{"compound": "zincblende CdTe", "space_group": "F-43m", "system": "Sn atom occupying a Cd lattice site, ground-state configuration in each charge state", "method": "HSE06", "remark": "not checked against measurements", "triply degenerate eigenvalue of the elastic dipole tensor (q = +2, E_F = E_v, > 0 for dilatation of the crystal) [eV]": 4.3}